Q: What does BLYP+D3 give for MgCd2ZnO4 (#65)?
A: The bulk elastic modulus is 107 GPa.

Q: What does BEEF-vdW give for a (100)-oriented NiAu2In surface (#139) (8.1 Å thick film) (remark: doubtful: it includes the strain energy of another functional's geometry)?
A: The specific surface energy is 0.8 J/m^2.

Q: What does DFT (r2SCAN) give for a neutral missing zirconium atom (VZr) (site 3 of 3) in HfZr5N6 (#187) (periodic cell with 48 atoms)?
A: The average DOS within approximately ±0.4 eV of the Fermi level is 0.251 states/eV per atom.

Task: estimate the r2SCAN+SOC result for BaRuP (#129).
Answer: average DOS within approximately ±0.2 eV of the Fermi level 0.572 states/eV per atom

When undoped CuAlS2 (chalcopyrite, I-42d) is measured, the band gap is 3.5 eV (298 K).
Task: estimate the hybrid DFT (HSE06) result for aluminum-site cobalt (CoAl) in chalcopyrite CuAlS2 (site fraction 1/8).
Answer: calculated largest gap near EF 2.240 eV, calculated gap between the highest occupied and lowest unoccupied levels 0.000 eV, total spin moment per cell 2 μ_B and max. atomic spin moment ms 2.480 μ_B

Q: What does hybrid DFT (HSE06) give for a film, in (10-10) orientation, of YAgSn (roughly 8 Å in thickness, outermost Ag sites occupied by Au)?
A: The calculated energy band gap is 0.0 eV.

Q: What does DFT (PBEsol) give for a (100)-oriented WTi3Mo2C6 surface (#12) (13.7 Å thick film)?
A: The average DOS within approximately ±0.2 eV of the Fermi level is 0.400 states/eV per atom.

Q: What does DFT (r2SCAN) give for NaGeSb (#186)?
A: The calculated minimum vertical band gap is 0.739 eV.